[PW6B95-D3(BJ)//ωB97X-D3(BJ)] gas-phase formation of Si(CH2CH3)(OCH3)3 and Zn(C2H5)(CH3O) from Si(OCH3)4 and Zn(C2H5)2 via ligand exchange (remark: not checked against measurements): enthalpy barrier at 298 K with respect to the free reactants on the singlet potential energy surface = 61.7 kJ mol⁻¹
[DD-r2SCAN] monoclinic zirconium(IV) oxide (space group P21/c, monoclinic), substitutional Bi on the Zr site (Bi(Zr)), spin state with total moment 0 μB for defect charge +1 and 1 μB for defect charge 0 (remark: one charge is never the lowest (negative U); the host also self-traps holes; such values missed their lab check): photoluminescence linewidth at 0 K for recombination of a valence-band hole with the defect in charge state 0 = 0.58 eV
[RPBE ΔSCF on r2SCAN+rVV10 geometries] bare (111)-oriented iridium surface, O atom (in C5H7O2; bonded to C, and to Ir of the surface; O-C 1.26 Å, O-surface Ir 2.16 Å) of the adsorbed product of the step Cu(acac)2 → Cu(acac)* + acac*, at a coverage of 0.98/nm² (remark: its lab check passed, but had no case like this; the product may have lower forms): BE(O 1s) relative to the Fermi edge with single-line experimental calibration = 530.98 eV
[harmonic transition-state theory on optB88-vdW//rev-vdW-DF2] the reaction SiH3CH3* → CH3* + SiH3* on Si-terminated C54-TiSi2(111) precovered with 4.4 CH3CH(CH3)O per nm², 1.36 nm² cell (remark: the same calculation in rev-vdW-DF2 missed its lab check on clean surfaces' barriers; the surface itself rearranges; the layer rearranges into a lower form than its reference; an adsorbed state may be short-lived; the layer has a lower arrangement that the search missed; counts from the reactant's rearranged layer; the top may be too high, as its layer is in a higher form than the reactant's; the search may have missed a lower arrangement of the layer): log10 of the rate constant of the forward reaction in s⁻¹ at 200 °C = -12.0, log10 of the rate constant of the forward reaction in s⁻¹ at 300 °C = -8.3, log10 of the rate constant of the forward reaction in s⁻¹ at 400 °C = -5.7
[G0W0@ωB97X-D3(BJ)//ωB97X-D3(BJ)] gaseous MoO2Cl(OMe), name: chloro(methoxo)dioxomolybdenum (remark: not checked against measurements): negative of the energy of occupied level 7 relative to vacuum, counted from the highest, degenerate levels grouped = 14.9 eV, negative of the energy of occupied level 8 relative to vacuum, counted from the highest, degenerate levels grouped = 16.6 eV, negative of the energy of occupied level 9 relative to vacuum, counted from the highest, degenerate levels grouped = 16.7 eV, negative of the energy of occupied level 10 relative to vacuum, counted from the highest, degenerate levels grouped = 17.1 eV, negative of the energy of occupied level 11 relative to vacuum, counted from the highest, degenerate levels grouped = 23.2 eV, negative of the energy of occupied level 12 relative to vacuum, counted from the highest, degenerate levels grouped = 24.8 eV
[HSE06 on r2SCAN+rVV10 geometries] 4-layer GaSe with AbbA BccB CaaC BccB stacking, stacking listed bottom to top, anions in uppercase (remark: not checked against measurements): layer-resolved CBM weight (layer 1, numbered bottom to top) = 20 %, layer-resolved CBM weight (layer 2, numbered bottom to top) = 32 %, layer-resolved CBM weight (layer 3, numbered bottom to top) = 30 %, layer-resolved CBM weight (layer 4, numbered bottom to top) = 18 %
[HISS] V_O+H near the a-Al2O3/SnO(001) interface, at a depth of 1.1 Å in amorphous Al2O3 from interface 1 (remark: one site in one model; shallow levels aren't counted; a nearby site is lower; a lower state of another sort isn't counted): stable charge from the valence band maximum to the conduction band minimum of SnO = 1 e
[rev-vdW-DF2] HCOOH* dissociation to COOH* and H* on the Ru(0001) surface at a Cp precoverage of 1.9 nm⁻², periodic surface cell of 1.59 square nanometres: TS C···H distance (bond cleavage) = 1.40 Å, magnitude of the imaginary vibrational wavenumber at the saddle point, slab kept rigid = 532 cm⁻¹, net atomic Bader charges summed over the adsorbate in the transition state = -0.64 e, ZPE correction to the forward barrier = -0.12 eV
[optB88-vdW//rev-vdW-DF2] IrF6 on Al/Ir-terminated IrAl(110) with 6.8 preadsorbed CH3 per nm², periodic surface cell of 1.02 square nanometres (remark: the same calculation in rev-vdW-DF2 missed its lab check on clean surfaces; an adsorbed state may be short-lived): adsorption energy ΔE_ads (exothermic negative) = -4.13 eV
[DFT-PBEsol] W(110) with no preadsorbed species, band of the twist of CH2 bonded to C and Ru (mixed with the rock of CH2 bonded to C and Ru; 2 modes per cell) at the reacting site after the step Ru(dmbd)(CO)3 → Ru(dmbd)(CO)2* + CO* (dmbd = 2,3-dimethylbutadiene), slab model with a cell area of 1.1 nm² (remark: such values missed their lab check in r2SCAN+rVV10; the product may have lower forms): intensity-weighted average harmonic wavenumber = 748 cm⁻¹
[r2SCAN+rVV10] β-Si3N4(0001) with 6.0 NH2 and 6.0 NH per nm², loss peak (mostly the scissor of NH2 bonded to Si) in the infrared difference spectrum (after less before, reacting groups only, field normal to the surface, 20 cm-1 line width) of the step N-H* + SiCl4 → N-SiCl3* + HCl, 1.5 nm² cell (remark: such values missed their lab check in r2SCAN+rVV10; the product may have lower forms): ω_harm = 1528 cm⁻¹
[r2SCAN with HSE06 band edges] luzonite Ga0.75Al0.25As, substitutional Sb on the Ga site (Sb(Ga)), atomically ordered alloy: E(2+/+) - E_VBM = 0.70 eV, E_CBM - E(2+/+) = 0.97 eV, E(+/0) - E_VBM = 1.13 eV, E_CBM - E(+/0) = 0.54 eV
[RPBE ΔSCF on r2SCAN+rVV10 geometries] bare (111)-oriented copper surface, Cl atom (bonded to Al; Cl-Al 2.18 Å) of intact adsorbed Al2Cl6, at a coverage of 1.14/nm² (remark: not checked against measurements; partly dissociated, with a bond stretched by over 18%; at best metastable, as a reacted form is lower): Cl 2p3/2 binding energy shift relative to Cl bonded to Al in gas-phase Al2Cl6 (work function of the adsorbate-free surface added) = -3.00 eV
[HSEsol] β-Ga2O3 (space group C2/m), Ca on Ga's site next to Ti on Ga's site, in its lowest form at each charge (remark: not checked against measurements): trace of the relaxation volume tensor for q = +1, EF at the VBM = 11.1 Å3, Ω_rel for q = +1 with EF at the conduction-band minimum = 18.2 Å3
[r2SCAN on HSE06 geometries] monoclinic HfO2 (space group P21/c), Si on Hf's site next to Ti on Hf's site, charge -1, spin 1/2, about C1 symmetry, nucleus: Hf with 7 O at 2.06 to 2.24 Å, 3.34 Å from the atom with the most spin: N↑ − N↓ in the atom's Voronoi cell = 0.003 electrons
[LAK + defect scattering theory] Zr3Al (space group Pm-3m, cubic), C–vacancy complex (C(i)–Vac(Al)) (remark: not checked against measurements; probably only metastable against splitting into two defects): specific residual resistivity (dilute limit) = 25.5 μΩ cm per at.%